Computed values

| crystal | theory | remark | Ni–N internuclear separation for the new bond in the first-listed product [Å] | BO_Mayer(Ni–N) of the new bond in product 1 | partial atomic charge (Hirshfeld) on Ni in product 1 [e] |
|---|---|---|---|---|---|
| protolysis NiCl₂ + (CH₃)₂NNH₂ → Ni(CH₃N(CH₃)NH)Cl + HCl (gas phase) | ωB97X-D3(BJ) | a ground state's spin is unsure | 1.80 | 1.27 | 0.29 |